Computed values

[MACE-MPA-0 (machine-learned potential)] Ti₄MoIr₃ (Fmmm, no. 69): atomic volume = 15.0 Å3/atom
[PET-OMAD-S (machine-learned potential)] Ag₂AlGaS₄ (C2/m, no. 12): atomic volume = 19.6 Å3/atom
[PBEsol] IrP2 (P21/c): atomic volume = 15.1 Å3/atom
[PET-OMAD-S (machine-learned potential)] W₆Nb₃Mo₃Pt₄ (Fmm2, no. 42): atomic volume = 15.7 Å3/atom